Calculated properties

MgPbF6 (R-3) | HSE06 hybrid DFT | calculated gap between the highest occupied and lowest unoccupied levels 5.442 eV
C2CuRb (P42/mmc, no. 131), neutral Va_{Cu}, periodic cell with 32 atoms | M05-2X | calculated gap between the highest occupied and lowest unoccupied levels 3.161 eV | net spin magnetisation per cell 1 Bohr magnetons | highest spin moment of any atom 0.332 Bohr magnetons
ordered PbS0.625Se0.375 (P-1, no. 2), Te_{Se} (site 1 of 2), 1-in-6 replacement | DFT-LDA | calculated gap between the highest occupied and lowest unoccupied levels 0.127 eV
BaO8P2Si (C2/m, no. 12), Br_{O} (4-fold site), 1-in-24 replacement | DFT-LDA | calculated gap between the highest occupied and lowest unoccupied levels 0.547 eV
InSb5Te9 (Cm, no. 8) | HSE06+D3(BJ) | calculated gap between the highest occupied and lowest unoccupied levels 0.000 eV
Pt2Se10Sn2Ti (P3m1, no. 156), In_{Pt} (site 1 of 2), 1-in-6 replacement | HSE06 hybrid DFT | calculated gap between the highest occupied and lowest unoccupied levels 0.000 eV
ordered Sn0.1875Si0.3125Ge0.5 (Pm, no. 6), Bi_{Sn} (site 1 of 3), 1-in-6 replacement | HSE06 hybrid DFT | calculated gap between the highest occupied and lowest unoccupied levels 0.000 eV
Cu4InSb (F-43m, no. 216), Cd_{Sb}, 1-in-4 replacement | SG4 | calculated gap between the highest occupied and lowest unoccupied levels 0.000 eV
Cd2Hg3Se6Zn (P3m1, no. 156), neutral Se_{Hg} (site 3 of 3), periodic cell with 36 atoms | DFT (PBEsol) | calculated gap between the highest occupied and lowest unoccupied levels 0.000 eV
Cu4S7SeSn2Zn2 (Cc, no. 9), two widely spaced dopants | DFT (PBEsol) | calculated gap between the highest occupied and lowest unoccupied levels 0.016 eV
Hg4STe3 (R3m), Cd substituting for Hg (site 4 of 4), 1 in 16 | HSE06 hybrid DFT | calculated gap between the highest occupied and lowest unoccupied levels 0.000 eV
scheelite-type BiF4Li, S_{F}, 1-in-16 replacement | DD-r²SCANH | calculated gap between the highest occupied and lowest unoccupied levels 4.134 eV | net spin magnetisation per cell 1 Bohr magnetons | highest spin moment of any atom 0.566 Bohr magnetons
Ta2NbVN4 (P-6m2), B substituting for N (next to 3 Ta and 3 V), 1 in 16 | DFT (PBEsol) | calculated gap between the highest occupied and lowest unoccupied levels 0.000 eV
In4SSeTe2 (R3m, no. 160), Sn_{In} (site 1 of 4), 1-in-16 replacement | vdW-DF3-opt2 | calculated gap between the highest occupied and lowest unoccupied levels 0.000 eV
ordered W0.25Mo0.75Se2 (P-6m2, no. 187), Cl_{Se} (site 2 of 4), with 12.5% chlorine | DD-RSH-CAM (remark: doubtful: the moment doesn't fit the electron count, so bands are partly filled on this k-mesh) | calculated gap between the highest occupied and lowest unoccupied levels 0.000 eV | net spin magnetisation per cell 0.600 Bohr magnetons | highest spin moment of any atom 0.528 Bohr magnetons
Hg7Se2Te5 (P1, no. 1), S_{Te} (site 2 of 5), 1-in-10 replacement | HSE06 hybrid DFT | calculated gap between the highest occupied and lowest unoccupied levels 0.000 eV